First-principles data

Calculations on the (110) surface of CrFe2Al [Fm-3m] (4.0 Å film) with DFT (PBE) (remark: doubtful) yield a theoretical band gap of 0.0 eV.
With HSE06@PBE, we obtain for BiSeCl (010) [Pnma] (6.2 Å slab) an ionization energy of 6.3 eV.
Calculations on a 2D slab of WMoTe2S2 with optB88-vdW yield a work function of 5.0 eV.
Calculations on lithium incorporated on the lead sublattice in PbB2SiO6 [R-3] (substituted fraction x = 1/4) with DFT (PBE) yield a lattice constant a of 4.717 Å, a lattice constant c of 16.22 Å, a mean distance from the doped site to its 6 nearest neighbours of 2.467 Å and a change in volume per atom of -2.795 %.
Calculations on VMnB2 [Amm2] with MACE-MPA-0 (machine-learned potential) yield a bulk modulus of 232 GPa.
With DFT-LDA, we obtain for RuNiGe2 (100) [P21] (14.1 Å slab) a work function of 4.7 eV.
With DFT (PBEsol), we obtain for Li2AgSn [F-43m] a theoretical band gap of 0.0 eV.
Calculations on TaNb3Cr8 [P3m1] with optB88-vdW (remark: doubtful: it includes the strain energy of another functional's geometry) yield a formation energy of 0.0 eV/atom.
With DFT (PBE), we obtain for PdAu (11-20) [R-3m] (8.5 Å slab) (remark: doubtful: it includes the strain energy of another functional's geometry) a surface energy of 1.3 J/m2.
With r2SCAN+rVV10, we obtain for C14 TaCo2 (10-10) (12.4 Å slab) a density of states within about 0.2 eV of the Fermi level of 1.291 states/eV per atom, a spin polarisation near the Fermi level of -23.53 % and a largest spin moment on one atom of 1.807 μB.
Calculations on HfGeO4 (100) [Cmmm] (6.5 Å slab) with r2SCAN meta-GGA yield a theoretical band gap of 2.3 eV.
Calculations on the (110) surface of NiAg2Al5 [Pmm2] (9.3 Å film) with DFT (PBEsol) yield a mean distance to the nearest neighbour of 2.571 Å, a distance between the film's outermost nuclei of 7.230 Å and a shortest distance between two atoms of 2.398 Å.
Experimentally, Cu2CoSnS4 (I-42m) has a = 5.402, c = 10.805 Å (stannite, 300 K). Calculations on stannite Cu2CoSnS4 with DFT (PBEsol) yield a lattice constant a of 5.317 Å and a lattice constant c of 10.52 Å.
With DFT (PBE), we obtain for RhCoAl2 (110) [P4/mmm] (8.3 Å slab) a surface energy of 2.0 J/m2.
With DFT (PBE), we obtain for a neutral zirconium antisite on the hafnium site in HfZrCN [Pmn21] (32-atom host supercell) a density of states within about 0.4 eV of the Fermi level of 0.330 states/eV per atom.
With rev-vdW-DF2, we obtain for a neutral W-on-Se antisite (site 2 of 4) in WSSe [P3m1] (36-atom cell, from the pure elements) a formation energy of 5.5 eV.